Q: What does r²SCAN-D4/SMD//B3LYP-D4 give for the aqueous cleavage of the Si-O bond of Si-OH at a corner of the cage Si4O6, whose other corners bear H (a cluster model of SiO2) by OH⁻ (3 further explicit waters, etchant at 1 mol/L, associative path) (remark: this method missed its lab check)?
A: The Gibbs energy barrier at 25 °C (largest rise from the reactants or any minimum reached first) is 59.4 kJ/mol and the log10 of the Eyring rate per bond in s⁻¹ (25 °C, 1 mol/L of etchant) is 2.4.

Task: estimate the ωB97M-V/SMD//B3LYP-D4 result for aqueous Si-N scission with OH⁻ as the etching species (SiF₃-NHCH₃ cluster for SiCN) (plus 3 explicit H2O, etchant conc. 1 M, proceeding associatively) (remark: this method missed its lab check; ωB97M-V's Si-N barriers are far below those from measured etch rates).
Answer: Gibbs energy barrier at 25 °C (largest rise from the reactants or any minimum reached first) 40.5 kJ/mol and log10 of the Eyring rate per bond in s⁻¹ (25 °C, 1 mol/L of etchant) 5.7

Task: estimate the ωB97M-V/C-PCM//B3LYP-D4 result for the oxidation of the germanium model compound Ge(OH)F₂–GeH₃ at its Ge–Ge bond with AcOOH in water (3 further explicit waters, etchant at 1 mol/L, a second alternative to the lowest path found, multistep oxidation) (remark: this method missed its lab check; rough, as a constrained structure stands in for a saddle; ωB97M-V's barriers for Ge and SiGe are far above those from measured etch rates).
Answer: Gibbs energy barrier at 25 °C (largest rise from the reactants or any minimum reached first) 104.5 kJ/mol

Task: estimate the r²SCAN-D4/SMD//B3LYP-D4 result for the Si(NH₂)₃-NH₂ + HF reaction in water (Si–N bond breaking, silicon nitride cluster model) (no further explicit solvent waters, etchant at 1 M, associative alternative path, not the lowest located) (remark: this method missed its lab check; ωB97M-V's Si-N barriers are far below those from measured etch rates).
Answer: Gibbs energy barrier at 25 °C (largest rise from the reactants or any minimum reached first) 39.7 kJ/mol

Q: What does r²SCAN-D4/SMD//B3LYP-D4 give for Ge–Si bond oxidation in Ge(SiH₃)₂(OH)-SiH₃ (SiGe cluster model) by aqueous H₂O₂ (3 further explicit waters, etchant at 1 mol/L, a second alternative to the lowest path found, multistep oxidation) (remark: this method missed its lab check; ωB97M-V's barriers for Ge and SiGe are far above those from measured etch rates)?
A: The Gibbs energy barrier at 25 °C (largest rise from the reactants or any minimum reached first) is 66.9 kJ/mol.

Task: estimate the ωB97M-V/SMD//B3LYP-D4 result for Si–C bond scission by water in the low-k SiOCH cluster model SiF₃–CH₃ under aqueous conditions (1 further explicit water, in pure water, an alternative to the lowest path found, associative path) (remark: this method missed its lab check; a structure keeps a stray imaginary mode).
Answer: Gibbs energy barrier at 25 °C (largest rise from the reactants or any minimum reached first) 164.2 kJ/mol

Task: estimate the ωB97M-V/SMD//B3LYP-D4 result for the aqueous-phase attack of the H₂F₃⁻ ion that cleaves the Si–N bond of Si(NH₂)F₂-NHSiH₃ (a cluster representing silicon nitride) (extra explicit waters: 3, etchant: 1 M, mechanism: associative, path: alternative to the lowest found) (remark: this method missed its lab check; rough, as a constrained structure stands in for a saddle; ωB97M-V's Si-N barriers are far below those from measured etch rates).
Answer: Gibbs energy barrier at 25 °C (largest rise from the reactants or any minimum reached first) 48.2 kJ/mol

Task: estimate the r²SCAN-D4/SMD//B3LYP-D4 result for the aqueous cleavage of the Si-Ge bond of SiH(GeH3)(OH)-GeH3 (a cluster model of SiGe) by OH⁻ with N(CH3)4⁺ (3 further explicit waters, etchant at 1 mol/L, its parts already together, associative path) (remark: this method missed its lab check; ωB97M-V's barriers for Ge and SiGe are far above those from measured etch rates).
Answer: Gibbs energy barrier at 25 °C (largest rise from the reactants or any minimum reached first) 57.4 kJ/mol and log10 of the Eyring rate per bond in s⁻¹ (25 °C, 1 mol/L of preassociated etchant) 2.7

Task: estimate the ωB97M-V/SMD//B3LYP-D4 result for HO₂⁻ attack on the Ti-N bond of TiF₃-NH₂ in water, with the O-O bond of HO₂⁻ kept intact (cluster model of an oxidised Ti nitride surface) (with 3 extra explicit water molecules and 1 M etchant, route where the new group first attaches to the metal) (remark: this method missed its lab check; the metal has fewer neighbors than in many solids, so may react far more easily than its film; the metal may hold too few waters; ωB97M-V's barriers on metals are below measured ones).
Answer: Gibbs energy barrier at 25 °C (largest rise from the reactants or any minimum reached first) 38.4 kJ/mol and log10 of the Eyring rate per bond in s⁻¹ (25 °C, 1 mol/L of etchant) 6.1

Task: estimate the PBE0-D3(BJ)/SMD//B3LYP-D4 result for OH⁻ attack on Si(SiH₃)₂(OH)-H (a cluster representing silicon) with Si–H cleavage in water (extra explicit waters: 3, etchant: 1 M, mechanism: associative, path: alternative to the lowest found) (remark: this method missed its lab check; rough, as a constrained structure stands in for a saddle).
Answer: Gibbs energy barrier at 25 °C (largest rise from the reactants or any minimum reached first) 51.8 kJ/mol

Task: estimate the PBE0-D3(BJ)/SMD//B3LYP-D4 result for water-induced Y–O bond scission in aqueous Y(OH)₂(H₂O)-OY(OH)₂(H₂O) (a molecular model of Y₂O₃) (pure-water hydrolysis, 3 explicit water molecules added) (remark: this method missed its lab check; the metal has fewer neighbors than in many solids, so may react far more easily than its film; the metal may hold too few waters; ωB97M-V's barriers on metals are below measured ones; forms with a further bridge, which can be much lower, were left out).
Answer: Gibbs energy barrier at 25 °C (largest rise from the reactants or any minimum reached first) 35.0 kJ/mol and log10 of the Eyring rate per bond in s⁻¹ (25 °C, in pure water) 6.7

Q: What does DLPNO-CCSD(T)/CBS//B3LYP-D4 plus ωB97M-V/SMD solvation give for the aqueous cleavage of the Si-Sb bond of SiF3-SbH2 (a cluster model of antimony-doped silicon) by F⁻ (extra explicit waters: 3, etchant: 1 M, mechanism: associative, path: alternative to the lowest found) (remark: this method missed its lab check; rough, as a constrained structure stands in for a saddle)?
A: The Gibbs energy barrier at 25 °C (largest rise from the reactants or any minimum reached first) is 46.0 kJ/mol.